DFT results

1. GeMn3Ta2 (P63/mmc): r2SCAN (remark: metallic, and in good metals electrons carry most of the heat) B/G ratio 1.52, longitudinal sound velocity 5.34 km/s, shear wave velocity 3.16 km/s, Debye velocity 3.50 km/s, Debye temperature TD 433 K, κ_min 1.1 W/mK
2. Au4InPd4 (I4/mmm): r2SCAN (remark: metallic, and in good metals electrons carry most of the heat) B/G ratio 4.39, longitudinal sound velocity 3.75 km/s, shear wave velocity 1.57 km/s, Debye velocity 1.77 km/s, Debye temperature TD 207 K, κ_min 0.59 W/mK
3. C12H11IO4 (P-1): r2SCAN+rVV10 B/G ratio 2.03, longitudinal sound velocity 3.09 km/s, shear wave velocity 1.68 km/s, Debye velocity 1.88 km/s, Debye temperature TD 258 K, κ_min 0.76 W/mK
4. NiRh2Se4 (C2/m): r2SCAN B/G ratio 2.01, longitudinal sound velocity 4.20 km/s, shear wave velocity 2.30 km/s, Debye velocity 2.56 km/s, Debye temperature TD 289 K, κ_min 0.70 W/mK
5. Bi2FeO6Y (R3): r2SCAN+U B/G ratio 3.02, longitudinal sound velocity 3.87 km/s, shear wave velocity 1.85 km/s, Debye velocity 2.08 km/s, Debye temperature TD 256 K, κ_min 0.72 W/mK
6. AlInSn2Sr3 (Imm2): r2SCAN (remark: metallic, and in good metals electrons carry most of the heat) B/G ratio 1.44, longitudinal sound velocity 3.98 km/s, shear wave velocity 2.39 km/s, Debye velocity 2.64 km/s, Debye temperature TD 246 K, κ_min 0.47 W/mK
7. lanthanum phosphinate (P-1): r2SCAN B/G ratio 2.15, longitudinal sound velocity 4.17 km/s, shear wave velocity 2.24 km/s, Debye velocity 2.50 km/s, Debye temperature TD 323 K, κ_min 0.91 W/mK
8. AlPd12Sc3 (P4/mmm): r2SCAN (remark: metallic, and in good metals electrons carry most of the heat) B/G ratio 2.89, longitudinal sound velocity 4.97 km/s, shear wave velocity 2.42 km/s, Debye velocity 2.72 km/s, Debye temperature TD 326 K, κ_min 0.88 W/mK
9. A-site-ordered perovskite Cu3Fe4GdO12: r2SCAN+U B/G ratio 2.05, longitudinal sound velocity 7.42 km/s, shear wave velocity 4.03 km/s, Debye velocity 4.50 km/s, Debye temperature TD 621 K, κ_min 1.9 W/mK
10. Ba3GeIn2Si (Imm2): r2SCAN (remark: metallic, and in good metals electrons carry most of the heat) B/G ratio 1.62, longitudinal sound velocity 3.53 km/s, shear wave velocity 2.05 km/s, Debye velocity 2.28 km/s, Debye temperature TD 209 K, κ_min 0.40 W/mK
11. K2PdS2 (Immm): r2SCAN B/G ratio 1.90, longitudinal sound velocity 4.35 km/s, shear wave velocity 2.42 km/s, Debye velocity 2.70 km/s, Debye temperature TD 278 K, κ_min 0.61 W/mK
12. NpO6Rb5 (C2/m): r2SCAN B/G ratio 2.01, longitudinal sound velocity 3.40 km/s, shear wave velocity 1.86 km/s, Debye velocity 2.07 km/s, Debye temperature TD 226 K, κ_min 0.53 W/mK
13. Ga3La3Ni2 (C2/m): r2SCAN (remark: metallic, and in good metals electrons carry most of the heat) B/G ratio 2.25, longitudinal sound velocity 3.86 km/s, shear wave velocity 2.04 km/s, Debye velocity 2.28 km/s, Debye temperature TD 241 K, κ_min 0.56 W/mK
14. magnesium pyrovanadate (C2/m): r2SCAN B/G ratio 2.52, longitudinal sound velocity 7.27 km/s, shear wave velocity 3.70 km/s, Debye velocity 4.15 km/s, Debye temperature TD 539 K, κ_min 1.6 W/mK
15. Ga3NiRu2 (Cmmm): r2SCAN (remark: metallic, and in good metals electrons carry most of the heat) B/G ratio 2.08, longitudinal sound velocity 5.82 km/s, shear wave velocity 3.15 km/s, Debye velocity 3.51 km/s, Debye temperature TD 445 K, κ_min 1.2 W/mK
16. Ag7Au3Ga (P3m1): r2SCAN (remark: metallic, and in good metals electrons carry most of the heat) B/G ratio 4.10, longitudinal sound velocity 3.38 km/s, shear wave velocity 1.45 km/s, Debye velocity 1.64 km/s, Debye temperature TD 186 K, κ_min 0.51 W/mK
17. La6RhZn (I4/mmm): r2SCAN (remark: metallic, and in good metals electrons carry most of the heat) B/G ratio 2.42, longitudinal sound velocity 2.97 km/s, shear wave velocity 1.53 km/s, Debye velocity 1.71 km/s, Debye temperature TD 162 K, κ_min 0.34 W/mK
18. AlMn5 (Cmmm): r2SCAN (remark: metallic, and in good metals electrons carry most of the heat) B/G ratio 1.16, longitudinal sound velocity 5.14 km/s, shear wave velocity 3.26 km/s, Debye velocity 3.58 km/s, Debye temperature TD 444 K, κ_min 1.1 W/mK
19. AuLa3O6 (P2/m): r2SCAN B/G ratio 2.71, longitudinal sound velocity 4.91 km/s, shear wave velocity 2.44 km/s, Debye velocity 2.74 km/s, Debye temperature TD 327 K, κ_min 0.88 W/mK
20. BaMn2O14P4 (P-1): r2SCAN+U B/G ratio 1.46, longitudinal sound velocity 5.77 km/s, shear wave velocity 3.45 km/s, Debye velocity 3.82 km/s, Debye temperature TD 478 K, κ_min 1.2 W/mK
21. InP2Pd7Te2 (I4/mmm): r2SCAN (remark: metallic, and in good metals electrons carry most of the heat) B/G ratio 2.83, longitudinal sound velocity 4.50 km/s, shear wave velocity 2.21 km/s, Debye velocity 2.48 km/s, Debye temperature TD 279 K, κ_min 0.71 W/mK
22. Ir2RuZn (P4/mmm): r2SCAN (remark: metallic, and in good metals electrons carry most of the heat) B/G ratio 1.89, longitudinal sound velocity 5.31 km/s, shear wave velocity 2.96 km/s, Debye velocity 3.29 km/s, Debye temperature TD 408 K, κ_min 1.1 W/mK
23. Al2MnPdPt2Ti2 (P-4m2): r2SCAN (remark: metallic, and in good metals electrons carry most of the heat) B/G ratio 3.49, longitudinal sound velocity 4.71 km/s, shear wave velocity 2.15 km/s, Debye velocity 2.42 km/s, Debye temperature TD 294 K, κ_min 0.83 W/mK
24. CuGaSiTi (P4/nmm): r2SCAN (remark: metallic, and in good metals electrons carry most of the heat) B/G ratio 1.55, longitudinal sound velocity 6.24 km/s, shear wave velocity 3.68 km/s, Debye velocity 4.08 km/s, Debye temperature TD 502 K, κ_min 1.3 W/mK